Calculated properties

We ran DFT (r2SCAN) on Be$_{4}$Ir$_{7}$Si$_{3}$ (R-3m) and found that its magnetic moment is 0.00 μB/atom.

When Ta$_{2}$O$_{5}$ (111) (Pm-3m) is calculated with DFT (r2SCAN), the surface energy is 0.30 J/m2.